Computed values

## B5N3PAs [Imm2], +4.5% equibiaxial strain in (100)
GFN1-xTB (tight binding) results
average volume per atom: 9.0 Å³ per atom

## Cd6HgSe3Te4 [R3m]
HISS results
average volume per atom: 32.0 Å³ per atom

## MgSbSe2Br [C2/m]
r2SCAN results
average volume per atom: 26.5 Å³ per atom

## stannite Cu2CdSiTe4 [I-42m]
optB88-vdW results
average volume per atom: 29.4 Å³ per atom